DFT results

Boltzmann equation in r²SCAN+U, with La's mass set to 40 predicts that TiMnLa2O6 (P21/c) (temperature: 300, grain: 20, mass of: La, mass: 40.0) (remark: without scattering by spins) has a lattice thermal conductivity along b at 300 K by the Boltzmann equation in r2SCAN+U, with one element's mass changed of 3.79 W/(m K), a lattice thermal conductivity along c at 300 K by the Boltzmann equation in r2SCAN+U, with one element's mass changed of 5.23 W/(m K) and a mean lattice thermal conductivity in grains of 20 nm at 300 K by the Boltzmann equation in r2SCAN+U, with one element's mass changed of 2.70 W/(m K).